Within N12, LiTaPtZn (F-43m) is found to have a volume of 14.2 Å³/atom.